{"compound": "the gas-phase dissociative electron attachment e⁻ + W(OH)4 → W(OH)3⁻ + OH", "method": "PBE0-D3(BJ)//ωB97X-D3(BJ)", "remark": "not checked against measurements", "0 K thermochemical threshold energy [eV]": 3.47}
{"compound": "β-Si₃N₄(0001) with 6.0 OH/nm² and 6.0 NH/nm²", "system": "band of the bend of OH bonded to Si (mixed with the bend of NH bonded to two Si; motion of the slab's own bonds; 9 modes per cell), 1.5 nm² cell", "method": "DFT-PBEsol", "remark": "not checked against measurements", "IIR per cell (E ⊥ surface) [km/mol]": 220}
{"compound": "CF2 adsorbed on Si(111), with one CH3 on each top Si atom", "system": "coverage 0.87 per nm², intact", "method": "RPBE-D3//r2SCAN+rVV10", "remark": "not checked against measurements; at best metastable, as a reacted form is lower in r2SCAN+rVV10", "binding energy to the surface (negative if bound) [eV]": -0.10}
{"compound": "single Pt-for-Si substitution 2.8 Å deep in the Si/Ti-terminated C54-TiSi₂(131) slab", "system": "axes a < b < c", "method": "rev-vdW-DF2", "remark": "this method missed its lab check on pure metals", "E_f(Pt_Si) with respect to solid Pt and Si [eV]": 0.27, "energy of the impurity at this site relative to the same kind of site 4.6 Å deep (negative means more stable here) [eV]": -0.48}